First-principles data

Formula  Space group  Case  Theory  Remark  Result
calcium zirconium trioxide(11-20)  R3c, No. 161  5.6 Å slab  MS1  -  E_vac − E_CBM 1.8 eV
F6PdSr(11-20)  R-3m, No. 166  10.9 Å slab  r2SCAN meta-GGA  -  VBM depth below vacuum 8.9 eV
TiTa4Mo5  P4/mmm  -  r2SCAN meta-GGA  -  cell parameter a 3.209 Å; lattice constant c 15.99 Å
O11SrTa4  P6_322, No. 182  Sc substitutional on Ta (Sc_Ta) (site 1 of 2), 1 in every 8 substituted  HSE06 hybrid DFT  doubtful: it includes the strain energy of another functional's geometry  substitution energy 5.5 eV